First-principles data

According to HSEsol, rhombohedral CoO$_6$RuV$_2$ (space group R3) (+2% equibiaxial strain in (0001)) (remark: doubtful) has a net magnetization of 0.30 μ_B/atom.